| Crystal | Symmetry | Theory | Result | expt. |
|---|---|---|---|---|
| tetragonal Ga2SnTe | I-42d | Boltzmann equation in r2SCAN+rVV10 | relative coherence contribution to the lattice thermal conductivity at 300 K (BTE, r2SCAN) 1.59 %; lattice thermal conductivity anisotropy κ_max/κ_min at 300 K (dispersion-corrected r2SCAN) 1.15; vdW-corrected r2SCAN phonon thermal conductivity κ_ph in the direction of poorest heat conduction at 300 K 8.47 W m-1 K-1; mean relative phonon linewidth at 300 K (dispersion-corrected r2SCAN) 1.2 %; lattice thermal conductivity (κ_xx + κ_yy + κ_zz)/3 at 300 K (r2SCAN, BTE) 9.31 W m-1 K-1 | - |
| chalcopyrite AgGaSe2 | I-42d | Boltzmann equation in r2SCAN | relative coherence contribution to the lattice thermal conductivity at 300 K (BTE, r2SCAN) 14.98 %; max-to-min anisotropy ratio of the phonon thermal conductivity at 300 K from r²SCAN BTE calculations 1.17; r2SCAN BTE phonon thermal conductivity κ_ph in the direction of poorest heat conduction at 300 K 0.74 W m-1 K-1; mean fractional phonon linewidth at T = 300 K from r²SCAN Boltzmann transport calculations 5.07 %; lattice thermal conductivity (κ_xx + κ_yy + κ_zz)/3 at 300 K (r2SCAN, BTE) 0.82 W m-1 K-1 | thermal conductivity 0.011 W/(cm K) (chalcopyrite, single crystal) |
| PbSnO3 | R-3 | Boltzmann equation in r2SCAN+rVV10 | relative coherence contribution to the lattice thermal conductivity at 300 K (BTE, r2SCAN) 2.28 %; max-to-min anisotropy ratio of the phonon thermal conductivity at 300 K from r²SCAN BTE calculations 6.35; r2SCAN BTE phonon thermal conductivity κ_ph in the direction of poorest heat conduction at 300 K 1.87 W m-1 K-1; mean fractional phonon linewidth at T = 300 K from r²SCAN Boltzmann transport calculations 1.29 %; lattice thermal conductivity (κ_xx + κ_yy + κ_zz)/3 at 300 K (r2SCAN, BTE) 8.54 W m-1 K-1 | - |
| trigonal ZrSeS | P3m1 | Boltzmann equation in r2SCAN+rVV10 | relative coherence contribution to the lattice thermal conductivity at 300 K (BTE, r2SCAN) 0.79 %; lattice thermal conductivity anisotropy κ_max/κ_min at 300 K (dispersion-corrected r2SCAN) 4.03; r2SCAN BTE phonon thermal conductivity κ_ph in the direction of poorest heat conduction at 300 K 3.13 W m-1 K-1; mean relative phonon linewidth at 300 K (dispersion-corrected r2SCAN) 2.4 %; lattice thermal conductivity (κ_xx + κ_yy + κ_zz)/3 at 300 K (r2SCAN, BTE) 9.46 W m-1 K-1 | - |
| cation-ordered wurtzite Zn3WN4 | - | Boltzmann equation in r2SCAN | relative coherence contribution to the lattice thermal conductivity at 300 K (BTE, r2SCAN) 0.00 %; max-to-min anisotropy ratio of the phonon thermal conductivity at 300 K from r²SCAN BTE calculations 1.25; r2SCAN BTE phonon thermal conductivity κ_ph in the direction of poorest heat conduction at 300 K 33.03 W m-1 K-1; mean fractional phonon linewidth at T = 300 K from r²SCAN Boltzmann transport calculations 0.60 %; lattice thermal conductivity (κ_xx + κ_yy + κ_zz)/3 at 300 K (r2SCAN, BTE) 37.03 W m-1 K-1; average lattice thermal conductivity at 300 K for a grain size of 20 nm (r2SCAN) 6.4 W m-1 K-1 | - |
| NbTe4Br | C2/c | Boltzmann equation in r2SCAN+rVV10 | relative coherence contribution to the lattice thermal conductivity at 300 K (BTE, r2SCAN) 5.53 %; max-to-min anisotropy ratio of the phonon thermal conductivity at 300 K from r²SCAN BTE calculations 6.79; r2SCAN BTE phonon thermal conductivity κ_ph in the direction of poorest heat conduction at 300 K 0.57 W m-1 K-1; mean fractional phonon linewidth at T = 300 K from r²SCAN Boltzmann transport calculations 2.19 %; lattice thermal conductivity (κ_xx + κ_yy + κ_zz)/3 at 300 K (r2SCAN, BTE) 1.89 W m-1 K-1 | - |
| tetragonal In2GeS | I-42d | Boltzmann equation in r2SCAN | relative coherence contribution to the lattice thermal conductivity at 300 K (BTE, r2SCAN) 1.53 %; max-to-min anisotropy ratio of the phonon thermal conductivity at 300 K from r²SCAN BTE calculations 1.04; r2SCAN BTE phonon thermal conductivity κ_ph in the direction of poorest heat conduction at 300 K 7.80 W m-1 K-1; mean fractional phonon linewidth at T = 300 K from r²SCAN Boltzmann transport calculations 1.02 %; lattice thermal conductivity (κ_xx + κ_yy + κ_zz)/3 at 300 K (r2SCAN, BTE) 8.03 W m-1 K-1; average lattice thermal conductivity at 300 K for a grain size of 20 nm (r2SCAN) 1.96 W m-1 K-1 | - |
| monoclinic Bi4Te5S | Cm | Boltzmann equation in r2SCAN+rVV10 | relative coherence contribution to the lattice thermal conductivity at 300 K (BTE, r2SCAN) 11.71 %; max-to-min anisotropy ratio of the phonon thermal conductivity at 300 K from r²SCAN BTE calculations 3.18; vdW-corrected r2SCAN phonon thermal conductivity κ_ph in the direction of poorest heat conduction at 300 K 0.444 W m-1 K-1; mean relative phonon linewidth at 300 K (dispersion-corrected r2SCAN) 3.5 %; lattice thermal conductivity (κ_xx + κ_yy + κ_zz)/3 at 300 K (r2SCAN, BTE) 1.07 W m-1 K-1 | - |
| hexagonal Bi2Si3O9 | P63/m | Boltzmann equation in r2SCAN | relative coherence contribution to the lattice thermal conductivity at 300 K (BTE, r2SCAN) 10.88 %; max-to-min anisotropy ratio of the phonon thermal conductivity at 300 K from r²SCAN BTE calculations 1.12; r2SCAN BTE phonon thermal conductivity κ_ph in the direction of poorest heat conduction at 300 K 2.49 W m-1 K-1; mean relative phonon linewidth at 300 K (r2SCAN) 2.2 %; lattice thermal conductivity (κ_xx + κ_yy + κ_zz)/3 at 300 K (r2SCAN, BTE) 2.69 W m-1 K-1 | - |
| monoclinic BiSe2 | C2/m | Boltzmann equation in r2SCAN+rVV10 | relative coherence contribution to the lattice thermal conductivity at 300 K (BTE, r2SCAN) 10.80 %; lattice thermal conductivity anisotropy κ_max/κ_min at 300 K (dispersion-corrected r2SCAN) 3.88; r2SCAN BTE phonon thermal conductivity κ_ph in the direction of poorest heat conduction at 300 K 0.51 W m-1 K-1; mean relative phonon linewidth at 300 K (dispersion-corrected r2SCAN) 3.8 %; lattice thermal conductivity (κ_xx + κ_yy + κ_zz)/3 at 300 K (r2SCAN, BTE) 1.21 W m-1 K-1 | - |
| tetragonal Ga4SnSb2Se | I-42m | Boltzmann equation in r2SCAN | relative coherence contribution to the lattice thermal conductivity at 300 K (BTE, r2SCAN) 0.92 %; max-to-min anisotropy ratio of the phonon thermal conductivity at 300 K from r²SCAN BTE calculations 1.19; r2SCAN BTE phonon thermal conductivity κ_ph in the direction of poorest heat conduction at 300 K 8.67 W m-1 K-1; mean fractional phonon linewidth at T = 300 K from r²SCAN Boltzmann transport calculations 0.78 %; lattice thermal conductivity (κ_xx + κ_yy + κ_zz)/3 at 300 K (r2SCAN, BTE) 9.78 W m-1 K-1; average lattice thermal conductivity at 300 K for a grain size of 20 nm (r2SCAN) 2.32 W m-1 K-1 | - |
| orthorhombic inverse perovskite Ca3GeO | Pnma | Boltzmann equation in r2SCAN | relative coherence contribution to the lattice thermal conductivity at 300 K (BTE, r2SCAN) 15.27 %; max-to-min anisotropy ratio of the phonon thermal conductivity at 300 K from r²SCAN BTE calculations 1.12; r2SCAN BTE phonon thermal conductivity κ_ph in the direction of poorest heat conduction at 300 K 2.66 W m-1 K-1; mean fractional phonon linewidth at T = 300 K from r²SCAN Boltzmann transport calculations 2.34 %; Tr(κ_L)/3 (r2SCAN, T = 300 K) 2.85 W m-1 K-1 | - |
| orthorhombic BiMoO4 | Cmcm | Boltzmann equation in r2SCAN | relative coherence contribution to the lattice thermal conductivity at 300 K (BTE, r2SCAN) 12.66 %; mean fractional phonon linewidth at T = 300 K from r²SCAN Boltzmann transport calculations 3.27 % | - |
| tetragonal PtAlO4 | I41md | Boltzmann equation in r2SCAN | relative coherence contribution to the lattice thermal conductivity at 300 K (BTE, r2SCAN) 0.97 %; mean fractional phonon linewidth at T = 300 K from r²SCAN Boltzmann transport calculations 0.57 % | - |
| orthorhombic BaGa4O7 | Pnma | Boltzmann equation in r2SCAN | relative coherence contribution to the lattice thermal conductivity at 300 K (BTE, r2SCAN) 34.82 %; mean fractional phonon linewidth at T = 300 K from r²SCAN Boltzmann transport calculations 3.09 % | - |
| trigonal CaSb4Te7 | P-3m1 | Boltzmann equation in r2SCAN+rVV10 | relative coherence contribution to the lattice thermal conductivity at 300 K (BTE, r2SCAN) 11.61 %; max-to-min anisotropy ratio of the phonon thermal conductivity at 300 K from r²SCAN BTE calculations 3.89; r2SCAN BTE phonon thermal conductivity κ_ph in the direction of poorest heat conduction at 300 K 0.49 W m-1 K-1; mean fractional phonon linewidth at T = 300 K from r²SCAN Boltzmann transport calculations 2.51 %; lattice thermal conductivity (κ_xx + κ_yy + κ_zz)/3 at 300 K (r2SCAN, BTE) 1.43 W m-1 K-1 | - |
| BeAl2O4 | Pnma | Boltzmann equation in r2SCAN | relative coherence contribution to the lattice thermal conductivity at 300 K (BTE, r2SCAN) 3.00 %; max-to-min anisotropy ratio of the phonon thermal conductivity at 300 K from r²SCAN BTE calculations 1.71; r2SCAN BTE phonon thermal conductivity κ_ph in the direction of poorest heat conduction at 300 K 20.14 W m-1 K-1; mean fractional phonon linewidth at T = 300 K from r²SCAN Boltzmann transport calculations 0.60 %; Tr(κ_L)/3 (r2SCAN, T = 300 K) 28.3 W m-1 K-1 | thermal conductivity 0.23 W/(cm K) (olivine, single crystal) |
| CaFe2O4-type BaLa2O4 | - | Boltzmann equation in r2SCAN | relative coherence contribution to the lattice thermal conductivity at 300 K (BTE, r2SCAN) 24.39 %; ratio of the largest to the smallest principal lattice thermal conductivity at 300 K calculated with r2SCAN 2.03; κ_lat along the lowest-conductivity axis (T = 300 K, r²SCAN) 1.34 W m-1 K-1; mean relative phonon linewidth at 300 K (r2SCAN) 5.3 %; lattice thermal conductivity (κ_xx + κ_yy + κ_zz)/3 at 300 K (r2SCAN, BTE) 1.86 W m-1 K-1 | - |
| SrMg2Sb2 | P-3m1 | Boltzmann equation in r2SCAN | relative coherence contribution to the lattice thermal conductivity at 300 K (BTE, r2SCAN) 0.97 %; max-to-min anisotropy ratio of the phonon thermal conductivity at 300 K from r²SCAN BTE calculations 1.11; r2SCAN BTE phonon thermal conductivity κ_ph in the direction of poorest heat conduction at 300 K 7.05 W m-1 K-1; mean fractional phonon linewidth at T = 300 K from r²SCAN Boltzmann transport calculations 0.94 %; Tr(κ_L)/3 (r2SCAN, T = 300 K) 7.55 W m-1 K-1 | - |
| monoclinic GaAl3N4 | Pm | Boltzmann equation in r2SCAN | relative coherence contribution to the lattice thermal conductivity at 300 K (BTE, r2SCAN) 0.00 %; max-to-min anisotropy ratio of the phonon thermal conductivity at 300 K from r²SCAN BTE calculations 1.42; r2SCAN BTE phonon thermal conductivity κ_ph in the direction of poorest heat conduction at 300 K 123.05 W m-1 K-1; mean fractional phonon linewidth at T = 300 K from r²SCAN Boltzmann transport calculations 0.20 %; Tr(κ_L)/3 (r2SCAN, T = 300 K) 142.88 W m-1 K-1 | - |
| monoclinic CuMgInTe3 | Cm | Boltzmann equation in r2SCAN | relative coherence contribution to the lattice thermal conductivity at 300 K (BTE, r2SCAN) 0.65 %; max-to-min anisotropy ratio of the phonon thermal conductivity at 300 K from r²SCAN BTE calculations 1.31; r2SCAN BTE phonon thermal conductivity κ_ph in the direction of poorest heat conduction at 300 K 5.59 W m-1 K-1; mean fractional phonon linewidth at T = 300 K from r²SCAN Boltzmann transport calculations 1.50 %; lattice thermal conductivity (κ_xx + κ_yy + κ_zz)/3 at 300 K (r2SCAN, BTE) 6.28 W m-1 K-1; average lattice thermal conductivity at 300 K for a grain size of 20 nm (r2SCAN) 1.57 W m-1 K-1 | - |
| CuAu-type InGaAs2 | - | Boltzmann equation in r2SCAN | relative coherence contribution to the lattice thermal conductivity at 300 K (BTE, r2SCAN) 0.24 %; ratio of the largest to the smallest principal lattice thermal conductivity at 300 K calculated with r2SCAN 1.15; κ_lat along the lowest-conductivity axis (T = 300 K, r²SCAN) 19.32 W m-1 K-1; mean relative phonon linewidth at 300 K (r2SCAN) 0.8 %; lattice thermal conductivity (κ_xx + κ_yy + κ_zz)/3 at 300 K (r2SCAN, BTE) 21.21 W m-1 K-1 | In0.5Ga0.5As (alloy, F-43m): thermal conductivity 0.05 W/(cm K) (polycrystal, lattice part, minimum of the alloy series) |
| BaLu2O4 | Cmcm | Boltzmann equation in r2SCAN | relative coherence contribution to the lattice thermal conductivity at 300 K (BTE, r2SCAN) 4.38 %; max-to-min anisotropy ratio of the phonon thermal conductivity at 300 K from r²SCAN BTE calculations 1.66; r2SCAN BTE phonon thermal conductivity κ_ph in the direction of poorest heat conduction at 300 K 6.07 W m-1 K-1; mean fractional phonon linewidth at T = 300 K from r²SCAN Boltzmann transport calculations 2.33 %; Tr(κ_L)/3 (r2SCAN, T = 300 K) 7.48 W m-1 K-1 | - |
| tetragonal CaCoN | P42/mmc | Boltzmann equation in r2SCAN | relative coherence contribution to the lattice thermal conductivity at 300 K (BTE, r2SCAN) 1.77 %; mean fractional phonon linewidth at T = 300 K from r²SCAN Boltzmann transport calculations 1.02 % | - |